compound & symmetry & system & theory & work function [eV] \\
\hline
Cs4Sc3O6 & P-31m & (0001) surface & r2SCAN meta-GGA & 2.5 \\
(01-18)-oriented Al₄Zn surface & R-3m & - & r2SCAN meta-GGA & 4.1 \\
(120)-oriented CuSi₂Ti₂Zn surface & Pmn2₁ & - & r2SCAN meta-GGA & 4.5 \\
(101)-oriented NbSi₄Zr₄ surface & Pnma & - & r2SCAN meta-GGA & 4.0 \\